Computed values

Formula  Symmetry  Case  Theory  Remark  Shortest S-Pt distance [Å]  Distance of S from the nearest ideal Pt site [Å]  Length of S's hop [Å]
cubic Pt  Fm-3m  S_i migration, rate-limiting transition state for 3D diffusion, S adjacent to 5 Pt  r2SCAN meta-GGA  run without spin, though r2SCAN would give the crystal moments  2.09  1.55  1.71